Simulation summary

B3LYP-D4/C-PCM with no outer waters run on aqueous [ScBr(H2O)5]²⁺, octahedral, singlet finished: Sc–Br bond distance = 2.558 Å, shortest Sc–O(aqua) bond length = 2.131 Å, greatest scandium–oxygen bond length to an aqua ligand = 2.164 Å